With harmonic transition-state theory on r2SCAN+rVV10//rev-vdW-DF2, we obtain for CuH_ads → Cu_ads + H_ads on θ-CuAl2(001), Al-terminated (remark: the same calculation in rev-vdW-DF2 missed its lab check on barriers; the surface itself rearranges) a log₁₀ of the forward rate constant kf (s⁻¹) at 200 °C of 11.4, a log₁₀ of the forward rate constant kf (s⁻¹) at 300 °C of 11.8 and a log₁₀ of the forward rate constant kf (s⁻¹) at 400 °C of 12.1.
Calculations on MoSi2 (I4/mmm) (C11b structure, (001)[110] shear, all other stress components relaxed) with r2SCAN (remark: not checked against measurements) yield an engineering shear strain γ at the ideal shear strength of 24.5 %.
Calculations on a Cu interstitial defect (Cu_{i}) in alpha-Al2O3 (R-3c) (charge +2, spin 1/2, about Ci symmetry, nucleus: Al with 6 O at 1.81 to 2.07 Å, 2.83 Å from the atom with the most spin, mean of 2 alike) with PBEsol on HSE06 geometries yield a ²⁷Al quadrupolar coupling constant of -2.42 MHz and a site spin magnetisation (Voronoi-cell integration) of -0.001 electrons.
Calculations on RuOF3 adsorbed on Ru(0001) with detailed balance with unit sticking on r2SCAN+rVV10//rev-vdW-DF2 (remark: the same calculation in rev-vdW-DF2 missed its lab check on binding energies) yield a common logarithm of the desorption rate coefficient k_des in s⁻¹ at 200 °C of -35.0, a common logarithm of the desorption rate coefficient k_des in s⁻¹ at 300 °C of -25.6 and a common logarithm of the desorption rate coefficient k_des in s⁻¹ at 400 °C of -19.1.
Calculations on Ce-substituted Pca2₁ Hf0.5Zr0.5O2, 3.12% of cation sites (cell relaxed to zero stress, single Zr16Hf15CeO64 SQS, lowest-energy polarization inversion path found with no imposed uniformity, 32 f.u.) with r2SCAN+rVV10 yield a transition-state cell volume normalized per cation site of 33.78 Å3 and a theoretical Eg (at the transition state) of 2.62 eV.
Calculations on Tc on Hf's site in monoclinic HfO2 (P21/c) (net spin 0 μB at charge -3 and 1 μB at charge -4, in a metastable form at charge -3) with r2SCAN (remark: one charge is never the lowest (negative U); a lower electronic state was found; such barriers missed their lab check, and real ones can be far lower) yield an electron capture barrier Eb (classical, CCD, initial charge state q = -3) of 0.06 eV and a ΔEb for e⁻ capture (Marcus), initial charge state -3 of 0.07 eV.
Calculations on the wet-etch step in which HF in water breaks the Si-O bond of the SiO2 cluster model Si(OH)3-OSiH3 (3 extra explicit H2O, [etchant] = 1 M, associative pathway) with PBE0-D3(BJ)/SMD//B3LYP-D4 (remark: this method missed its lab check; the change with temperature is unreliable) yield a log10 of the per-bond transition state theory rate in s⁻¹ at 80 °C in 1 M etchant of 2.6.
Calculations on atomic F adsorbed on Ni/Si-terminated NiSi(010) (axes b < a < c) with detailed balance with unit sticking on RPBE//rev-vdW-DF2 (remark: the same calculation in rev-vdW-DF2 missed its lab check on binding energies) yield a common logarithm of the desorption rate coefficient k_des in s⁻¹ at 200 °C of -38.0, a common logarithm of the desorption rate coefficient k_des in s⁻¹ at 300 °C of -28.9 and a common logarithm of the desorption rate coefficient k_des in s⁻¹ at 400 °C of -22.4.